Crystal  Symmetry  System  Method  Remark  Result
Rh1 Si1  Pnma, orthorhombic  vacancy-mediated Hf diffusion, substitutional on the Rh site, paired with a Rh vacancy, b < a < c setting  optB86b-vdW on r2SCAN geometries  not checked against measurements; an upper bound; activation energies built on it missed their lab check  migration energy along [010] 2.76 eV; upper-bound migration barrier for diffusion in the (001) plane 2.92 eV; upper bound on the barrier to 3D long-range migration, Em 3.60 eV; highest saddle-point energy for solute jumps, relative to the most stable solute–vacancy pair 1.83 eV
diffusion of the interstitial O along the coincidence interface of NiAl(110) with Ta-terminated WC-type TaN(0001)  -  coincidence-site match of 13:20 surface cells, θ = 16.1°, TaN strain 1.5%, -0.6%  RPBE  the same calculation in r2SCAN missed its lab check; an idealized interface  migration barrier along [001] 1.76 eV; migration barrier along [1-10] 1.76 eV; lowest-direction migration energy relative to bulk 1.67 eV; migration barrier in the easiest direction minus the bulk's, plus the segregation energy -0.57 eV
Al3 Nb1  I4/mmm, tetragonal  vacancy-mediated Na diffusion, substitutional on the Al site, paired with V_Al  PBEsol on r2SCAN geometries  not checked against measurements; an upper bound; activation energies built on it missed their lab check  barrier to migration parallel to the (001) plane 1.21 eV; upper bound on the barrier to 3D long-range migration, Em 1.72 eV; highest saddle-point energy for solute jumps, relative to the most stable solute–vacancy pair 0.62 eV
diffusion of the Ru vacancy along the coincidence interface of RuAl(110) with O-terminated α-quartz SiO2(0001)  -  matched at 10:6 surface cells, rotated by 0°, SiO2 strained by 1.1% and -1%  r2SCAN  this method missed its lab check; an idealized interface; the host has moments that may be an artifact; not relaxed in its magnetic state; may depend on the cell's width; the interface was relaxed in a higher electronic state  migration barrier along [1-10] 2.69 eV; lowest-direction migration energy relative to bulk 0.59 eV; migration barrier in the easiest direction minus the bulk's, plus the segregation energy -2.08 eV
Mo3 Si1  Pm-3n, cubic  Nb diffusing interstitially  optB86b-vdW on r2SCAN geometries  not checked against measurements  migration energy for three-dimensional diffusion 1.55 eV; dissolution energy of Nb at the rate-limiting saddle point (reference: bulk niobium) 8.54 eV; relative energy of the true interstitial configuration, referenced to the most stable configuration with the atom on a host site 1.03 eV; direct interstitial hopping barrier (no intermediate substitutional configuration) 0.98 eV
CuAu-I ordered InGaAs₂  -  Br diffusing interstitially, an ordered alloy, path: the lowest for long-range travel within one plane, charge +1  PBEsol  not checked against measurements  barrier height for migration 1.14 eV
Ni3 Si1  Pm-3m, cubic  Fe diffusing interstitially  r2SCAN  not checked against measurements  barrier to migration parallel to the (001) plane 0.62 eV; migration energy for three-dimensional diffusion 1.24 eV; dissolution energy of Fe at the rate-limiting saddle point (reference: bulk iron) 4.75 eV; relative energy of the true interstitial configuration, referenced to the most stable configuration with the atom on a host site 0.41 eV; direct interstitial hopping barrier (no intermediate substitutional configuration) 0.91 eV
Mo1 P1  P-6m2, hexagonal  Li diffusing interstitially  RPBE on r2SCAN geometries  not checked against measurements  migration energy along [001] 2.08 eV; upper bound on the barrier to 3D long-range migration, Em 3.08 eV; dissolution energy of Li at the rate-limiting saddle point (reference: bulk lithium) 3.96 eV